Simulation summary

We ran MACE-MPA-0 (machine-learned potential) on diplatinum silicide (Fm-3m) and found that its shear modulus (VRH average) is 48.40 GPa, its VRH Young's modulus is 133.9 GPa, its stiffness matrix element C11 is 250.4 GPa, its stiffness matrix element C12 is 162.4 GPa and its stiffness matrix element C44 is 51.58 GPa.